Simulation summary

Ac3NpP2N8 (No. 164) | r²SCAN | sizes of spin moments (with spin-orbit coupling, Np) 1.76 μB